Calculated properties

## SrZrTeO6 (P312), at 6 GPa
HLE17 results
mean electron mass: 0.80 m_e

## C<sub>4</sub>H<sub>4</sub>GaI<sub>3</sub>N<sub>2</sub> (P-1), biaxial ε<sub>∥</sub> = -0.8%, (001) plane
HSE06+D3(BJ) results
mean electron mass: 5.72 m_e

## GaAl<sub>3</sub>BP<sub>5</sub> (R3m), ε<sub>biax</sub> = +1% in the (10-10) plane, all other strains zero
r2SCAN results
mean electron mass: 0.20 m_e

## BeFeSi (I4mm)
HLE17 results
remark: doubtful: the gap is so narrow that the bands may be inverted
mean electron mass: 1.69 m_e

## CSe2 (P42/mnm), at 3 GPa
rVV10 results
mean electron mass: 0.58 m_e

## Ag<sub>2</sub>SiSe<sub>3</sub> (Cc)
TASK results
mean electron mass: 0.19 m_e

## AsH4Br (P4/nmm)
LDA results
mean electron mass: 0.56 m_e

## MgZn<sub>3</sub>S<sub>4</sub> (R3m)
PBEsol results
mean electron mass: 0.18 m_e